First-principles data

compound & space group & functional & compression modulus [GPa] \\
\hline
Ba₂MgFe₂B₂P₄O₁₈ & P1, no. 1 & r2SCAN+U & 96 \\
Ca₂ZrNbN₄ & P2/m, no. 10 & r²SCAN & 190 \\